| formula | system | method | remark | mean length of the stretching bonds [Å] | Cartesian force constant between the bond's two atoms (along the bond) [eV/Å²] |
|---|---|---|---|---|---|
| clean Ir(111) surface | band of the Si-H stretch of SiH2 bonded to three Ir (the higher in wavenumber of 2 such; one mode per cell) at the reacting site before the step SiH3* → SiH2* + H* (earlier: SiH4 dissociates at its bond to H), computational cell 1.0 nm² in area | r2SCAN+rVV10 | one H had left the Si atom beforehand, which the equation doesn't show | 1.488 | 16.1 |